Computed values

We ran r2SCAN meta-GGA on AuCuLa2 (No. 11) and found that its ⟨q_Bader⟩(La) is 1.34 e, its ⟨q_Bader⟩(Cu) is -1.03 e and its ⟨q_Bader⟩(Au) is -1.66 e.